DFT results

PBEsol predicts that hexagonal Ti5Si3C (P63/mcm) (biaxially strained by +1.5% in the (0001) plane, cell otherwise fixed) has a mean distance to the nearest neighbour of 2.397 Å, a shortest distance from C to its first shell of neighbours of 2.155 Å and a longest distance from C to its first shell of neighbours of 2.155 Å. PET-MAD-S 1.6 (machine-learned potential) gives monoclinic CdZn3S4 (Cm) (P = 12 GPa) a volume of 18.4 Å³/atom.